first transition state in the aqueous cleavage of the Si-O bond of Si(CH3)3-OH (a cluster model of a low-k organosilicate) by OH⁻, 3 further explicit waters, etchant at 1 mol/L, associative path; at this point: Si-O forms
functional: B3LYP-D4/C-PCM
Si-O distance (bond to the leaving group): 1.762 Å
magnitude of the imaginary frequency: 116 cm-1
Si-O distance (forming bond): 2.339 Å
angle between the forming bond and the bond to the leaving group: 175 degrees

second transition state in the aqueous cleavage of the Si-O bond of Si(OH)3-OH by water, 4 further explicit waters, in pure water, associative path; at this point: 2 H transfers
functional: B3LYP-D4/C-PCM
Si-O distance (bond to the leaving group): 1.794 Å
magnitude of the imaginary frequency: 478 cm-1

transition state in the aqueous cleavage of the Si-O bond of Si(C(CH3)3)(CH3)2-OSiH3 (a cluster model of a silylated oxide or low-k film) by H3PO4, 3 further explicit waters, etchant at 1 mol/L, direct path with no adduct; at this point: Si-O forms, Si-O breaks and 3 H transfers
functional: B3LYP-D4/C-PCM
Si-O distance (bond to the leaving group): 1.866 Å
magnitude of the imaginary frequency: 113 cm-1
Si-O distance (forming bond): 2.436 Å
angle between the forming bond and the bond to the leaving group: 173 degrees

the fourth intermediate in the aqueous cleavage of the Si-O bond of SiF2-O in the ring SiF2O(SiH2O) (a cluster model of strained SiO2) by H3PO4, 3 further explicit waters, etchant at 1 mol/L, associative path; at this point: adduct
functional: B3LYP-D4/C-PCM
Si-O distance (bond to the leaving group): 1.924 Å

fourth transition state in the aqueous cleavage of the Si-O bond of Si(OH)3-OHf(OH)3 (a cluster model of a silicate of Hf) by H3PO4, 3 further explicit waters, etchant at 1 mol/L, associative path; at this point: Si-O breaks
functional: B3LYP-D4/C-PCM
Si-O distance (bond to the leaving group): 2.263 Å
magnitude of the imaginary frequency: 131 cm-1

the first transition state in the aqueous cleavage of the Si-O bond of SiH(GeH3)2-OH (a cluster model of SiGe) by HF2⁻, 3 further explicit waters, etchant at 1 mol/L, associative path; at this point: Si-F forms
functional: B3LYP-D4/C-PCM
Si-O distance (bond to the leaving group): 1.688 Å
magnitude of the imaginary frequency: 129 cm-1
Si-F distance (forming bond): 2.158 Å
angle between the forming bond and the bond to the leaving group: 84 degrees

second intermediate in the aqueous cleavage of the Si-O bond of SiF3-OAl(OH)3⁻ (a cluster model of a silicate of Al) by water, 3 further explicit waters, in pure water, associative path; at this point: adduct
functional: B3LYP-D4/C-PCM
Si-O distance (bond to the leaving group): 1.619 Å

first transition state in the aqueous cleavage of the Si-O bond of Si(OH)3-OC(O)CH3 (a cluster model of deposited SiO2) by OH⁻, 3 further explicit waters, etchant at 1 mol/L, associative path; at this point: Si-O forms and 2 H transfers
functional: B3LYP-D4/C-PCM
Si-O distance (bond to the leaving group): 1.757 Å
magnitude of the imaginary frequency: 164 cm-1
Si-O distance (forming bond): 2.152 Å
angle between the forming bond and the bond to the leaving group: 174 degrees

third transition state in the aqueous cleavage of the Si-O bond of Si(OH)3-OB(OH)3⁻ (a cluster model of borosilicate glass) by HF2⁻ with NH4⁺, 3 further explicit waters, etchant at 1 mol/L, its parts already together, associative path; at this point: Si-O breaks
functional: B3LYP-D4/C-PCM
Si-O distance (bond to the leaving group): 2.579 Å
magnitude of the imaginary frequency: 118 cm-1

second intermediate in the aqueous cleavage of the Si-O bond of Si(NH2)(OH)2-OSiH3 (a cluster model of silicon oxynitride) by OH⁻ with N(CH3)4⁺, 3 further explicit waters, etchant at 1 mol/L, its parts already together, associative path; at this point: adduct
functional: B3LYP-D4/C-PCM
Si-O distance (bond to the leaving group): 1.744 Å

first intermediate in the aqueous cleavage of the Si-O bond of Si(OSiH3)2F-OSiH3 (a cluster model of SiO2) by acid hydrolysis with H3O⁺, 3 further explicit waters, etchant at 1 mol/L, associative path; at this point: adduct
functional: B3LYP-D4/C-PCM
Si-O distance (bond to the leaving group): 1.635 Å

the first intermediate in the aqueous cleavage of the Si-O bond of Si(OSiH3)(OH)2-OSiH3 (a cluster model of SiO2) by water, 6 further explicit waters, in pure water, associative path; at this point: adduct
functional: B3LYP-D4/C-PCM
Si-O distance (bond to the leaving group): 1.802 Å